First-principles data

a free-standing (101) film of 6 cation layers cut from tetragonal (P42/nmc) Hf0.5Zr0.5O2, indexed on a 3.6 × 3.6 × 5.2 Å cell, Hf and Zr in alternate planes, bare, doped with 1 Ce for Hf per 45 Å² cell, dopants in the middle layers by r2SCAN+rVV10 (remark: not checked against measurements) → solution energy (taking up fluorite CeO2 and giving off monoclinic HfO2) 0.289 eV per Ce, magnitude of the change on doping in the vacuum-level step 0.00 eV